Calculated properties

Q: What does r2SCAN meta-GGA give for Co3Fe5 [Im-3m]?
A: The Bader volume averaged over Fe sites is 11.1 Å³ and the Bader volume averaged over Co sites is 11.9 Å³.

Q: What does r2SCAN shifted to the HSE06 gap give for VLiO2F2 [P21/m]?
A: The direct optical absorption onset E_onset at 1 μm⁻¹ is 3.99 eV, the theoretical excess of the optical onset over the energy gap is 0.47 eV, the direct optical absorption onset E_onset at 10 μm⁻¹ is 3.99 eV, the α_direct at λ = 589 nm is 0.00 per μm and the ideal solar conversion efficiency of a 0.5 micron thick PV cell without phonon-assisted absorption is 0.0 %.

Task: estimate the r2SCAN meta-GGA result for PdRh3Sr2Sb4 [P-4m2].
Answer: real dielectric function ε1(633 nm) -3.9 and absorptive part ε2 of the complex permittivity for 633 nm light 8.3

Task: estimate the r2SCAN meta-GGA result for PtCaSr2Ba [P4/mmm].
Answer: bulk elastic modulus 24 GPa

Q: What does HSE06 hybrid DFT give for Pb2GeS4 [P21/c]?
A: The theoretical bandgap energy is 2.66 eV.
When it is measured, the band gap is 2.29 eV (α, monoclinic).

Q: What does r2SCAN meta-GGA give for Ag2RhSr2 [C2/m]?
A: The resistivity × MFP, worst axis is 40.3 ×10⁻¹⁶ Ω m².

Task: estimate the r2SCAN meta-GGA result for Ag2CaF8 [P4/mcc].
Answer: in-plane (ab) electron effective mass 4.0 m_e and me* along c 1.4 m_e

Q: What does r2SCAN shifted to the HSE06 gap give for NaAu(IO3)4 [P21/c]?
A: The refractive index at 589 nm for light polarized along b is 1.92, the principal index of refraction at λ = 589 nm with vibration direction 51° from c is 2.21 and the index of refraction at 25° to the a-axis for a wavelength of 589 nm is 2.31.